Calculated properties

near-interfacial C_i defect in the SiO₂-on-4H-SiC(112̄0) structure, 0.8 Å into the amorphous SiO2 from interface 1, bonded to 1 C + 1 O at charge +2, bonded to 1 C + 1 O + 1 Si at charge 0 | r2SCAN (remark: one site in one model; a metastable level in HSE06; the same calculation in HSE06 missed its lab check) | +2/+1 CTL referenced to the 4H-SiC VBM 1.58 eV | +1/0 CTL referenced to the 4H-SiC VBM 0.28 eV